DFT results

* C (Fd-3m), Mn on C's site, charge 0, spin 1/2, about D2d symmetry, nucleus: C with 4 C at 1.53 to 1.55 Å, 3.92 Å from the atom with the most spin, mean of 8 alike: r²SCAN on HSE06 geometries (remark: in a test radical the isotropic part was over 25% off the all-electron value) isotropic ¹³C hyperfine coupling constant -1.46 MHz, ¹³C anisotropic hyperfine parameter b (A∥ = a + 2b) -0.16 MHz
* 4H-SiC, Sc–O defect pair (Sc_Si–O_C), 4H polytype, charge 0, spin 1/2, on the hexagonal site of C and the quasi-cubic site of Si, about C1 symmetry, nucleus: C with 4 Si at 1.86 to 1.89 Å, 1.86 Å from the atom with the most spin, the higher in isotropic coupling's size of 2 such: PBEsol on HSE06 geometries isotropic ¹³C hyperfine coupling constant 16.4 MHz, ¹³C anisotropic hyperfine parameter b (A∥ = a + 2b) 5.04 MHz, net spin within the atom's Voronoi cell 0.056 electrons